DFT results

rev-vdW-DF2 predicts that the NiAl(100) slab with one Ag atom substituted at the Ni site 4.3 Å below its Al-terminated surface (remark: this method missed its lab check on pure metals; the clean slab may be magnetic; run without spin, though it may be magnetic) has an E_sub (Ag from Ag(s), Ni to FM Ni(s)) of 1.69 eV.